Formula; Space group; Theory; Result
Zn2SnO4; P4122; HSE06 hybrid DFT; formation energy per atom -1.60 eV atom⁻¹
tetragonal CuGa2AsS2; #119; ensemble Monte Carlo (on r2SCAN's valleys corrected by HSE06); "(v_peak − vd(2E_peak))/v_peak for electrons at 600 K 26 %; electron peak velocity v_peak at 600 K 1.102 10⁷ cm/s; E-field to attain 90% of max. electron velocity (600 K) 20 kV/cm; electron mobility parallel to the electric field at 600 K (Monte Carlo) 660 cm²/(V s); field of maximum electron drift velocity E_peak (T = 600 K) 28 kV/cm; electron ⟨E⟩ at 100 kV/cm, 600 K 0.612 eV"